First-principles data

formula; space group; system; method; remark; γ_surf [J/m2]
tetragonal W2Al5; No. 127; (1 0 0) facet, film 4.6 angstroms in thickness; MS0; doubtful: it includes the strain energy of another functional's geometry; 2.0
tetragonal Hf2PtSi2; No. 127; (1 0 0) facet, film 9.5 angstroms in thickness; PET-OMat-S (machine-learned potential); -; 1.8
cubic V2WFe; No. 225; (1 1 0) facet, film 8.3 angstroms in thickness; DFT (r2SCAN); doubtful: a missing or small moment may come from starting with too little spin, or none; 3.2
orthorhombic ZrTiN; No. 59; (0 1 0) facet, film 10.3 angstroms in thickness; rMS-RPBEl; doubtful: it includes the strain energy of another functional's geometry; 1.7